crystal & symmetry & method & calculated band gap [eV] \\
\hline
CdInAlSe₄ & I4̄ & RS-DDH & 2.51 \\